Calculated properties

Q: What does r2SCAN give for Ca<sub>2</sub>InSn in P4/mmm?
A: The interband ε2 (0.5 eV) is 82, the interband ε2 (0.75 eV) is 37, the interband ε2 (1 eV) is 30, the interband ε2 (1.25 eV) is 24, the interband ε2 (1.5 eV) is 24 and the interband ε2 (2 eV) is 11.

Task: estimate the r2SCAN result for Pd<sub>2</sub>Pt<sub>3</sub>Zn<sub>3</sub> in Immm.
Answer: nearest neighbours (Pd–Zn) 2.59 Å and nearest neighbours (Pt–Zn) 2.64 Å

Task: estimate the r2SCAN shifted to the HSE06 gap result for LiSrBiS<sub>3</sub> in P2<sub>1</sub>/m.
Answer: refractive index at long wavelengths 2.64, electronic permittivity 6.96, refractive index at 589 nm 2.89, birefringence at long wavelengths 0.094, birefringence at 589 nm 0.139 and onset of direct absorption at 1 per μm 2.69 eV

Q: What does r2SCAN give for Y<sub>2</sub>Rh<sub>3</sub>Si in R-3m?
A: The unscreened plasma energy of free electrons is 4.44 eV, the least unscreened plasma energy over polarisations is 3.55 eV, the lowest plasmon is 15.09 eV, the sunlight absorbed by an opaque piece is 40 %, the daylight through a 10 nm film is 20 % and the width of hyperbolic range is 0.00 eV.

Q: What does r2SCAN give for YScZn<sub>2</sub>Sn<sub>2</sub> in P6<sub>3</sub>/mmc?
A: The permittivity at 633 nm (ε1) is 3.0 and the permittivity at 633 nm (ε2) is 23.

Task: estimate the r2SCAN result for Y<sub>6</sub>MgIn in P4/mmm.
Answer: log moment slope with log volume 1.10 and hydrostatic bulk modulus 43.5 GPa

Task: estimate the r2SCAN result for Mg<sub>3</sub>WRh<sub>4</sub> in I4/mmm.
Answer: plasma frequency 2.74 eV, rms Fermi velocity 4.39 ×10⁵ m/s, resistivity times mean free path 30.6 ×10⁻¹⁶ Ω m², lowest plasma frequency 2.61 eV, highest plasma frequency 2.80 eV and resistivity times mean free path along best axis 29.4 ×10⁻¹⁶ Ω m²

Q: What does r2SCAN+rVV10 give for SrTe<sub>3</sub>S<sub>6</sub> in Cmc2<sub>1</sub>?
A: The mean Bader basin volume (Sr) is 19.9 Å³, the mean Bader basin volume (Te) is 23.2 Å³ and the mean Bader basin volume (S) is 28.7 Å³.

Q: What does r2SCAN+rVV10 give for C<sub>11</sub>H<sub>11</sub>N<sub>3</sub>O<sub>2</sub> in Cc?
A: The mean Bader basin volume (C) is 9.5 Å³, the mean Bader basin volume (H) is 5.6 Å³, the mean Bader basin volume (O) is 17.2 Å³ and the mean Bader basin volume (N) is 13.5 Å³.

Task: estimate the r2SCAN result for BaAu<sub>3</sub>Ga<sub>2</sub> in Cmcm.
Answer: field gradient Vzz (Ba) 4.81 ×10²¹ V/m², field gradient's asymmetry (Ba) 0.37, quadrupole coupling size (Ba) 27.4 MHz, highest NQR line (Ba) 14.0 MHz, field gradient Vzz (Ga) 4.86 ×10²¹ V/m² and field gradient's asymmetry (Ga) 0.18

Q: What does r2SCAN+U give for Na<sub>2</sub>AgCeBr<sub>6</sub> in C2?
A: The energy above hull is 25 meV/atom and the density is 4.10 g/cm³.

Q: What does r2SCAN give for LaAuZnGe<sub>2</sub> in I-4m2?
A: The colour CIELAB (L*) is 77, the colour CIELAB (a*) is 1, the colour CIELAB (b*) is -2 and the colour CIELAB (C*) is 2.

Q: What does r2SCAN+rVV10 shifted to the HSE06 gap give for RbLiNpBr<sub>5</sub> in C2/c?
A: The onset of direct absorption at 1 per μm is 4.63 eV, the calculated onset above band gap is 0.84 eV, the onset of direct absorption at 10 per μm is 5.07 eV, the direct absorption at 589 nm is 0.00 per μm and the efficiency of an ideal solar cell 0.5 μm thick by direct absorption is 0.1 %.

Task: estimate the r2SCAN result for orthorhombic lanthanum tantalate.
Answer: quadrupole coupling size (Ta) 737 MHz and highest NQR line (Ta) 157 MHz

Task: estimate the r2SCAN result for PbTaF<sub>7</sub> in P2<sub>1</sub>/m.
Answer: elastic constant (C44) 23.7 GPa, elastic constant (C55) 40.0 GPa, elastic constant (C66) 21.3 GPa, elastic constant (C15) -7.1 GPa, elastic constant (C25) -0.5 GPa and elastic constant (C35) 12.8 GPa

Task: estimate the r2SCAN+rVV10 shifted to the HSE06 gap result for InGaAl2Br8 in #164.
Answer: refractive index at long wavelengths 1.82, electronic permittivity 3.32, refractive index at 589 nm 1.88, birefringence at long wavelengths 0.073, birefringence at 589 nm 0.084 and Abbe number 19